First-principles data

When LaSr₄ (R3̄m, #166) is calculated with DFT-r2SCAN (remark: doubtful), the ρ_ab (phonon-limited, 300 K) is 66.86 micro-ohm cm, the ρ_ph(300 K) along c is 86.03 micro-ohm cm, the electron-phonon coupling parameter is 0.269 and the electronic mean free path at T = 300 K is 6.358 nm.